Computed values

According to r2SCAN, GdS (gadolinium monosulfide) in Fm-3m (+3% (11-20) biaxial strain) has a magnetic moment of 0.00 μB/atom.